{"compound": "Sr3MnTi2O9", "space_group": "P-3m1", "method": "r²SCAN", "heat of formation [eV atom⁻¹]": -3.19}